compound  symmetry  method  average Pd Bader charge [e]  average Ge Bader charge [e]  average Si Bader charge [e]
ordered PdGe0.5Si0.5  Pmn21  DFT (r2SCAN)  -0.49  0.33  0.65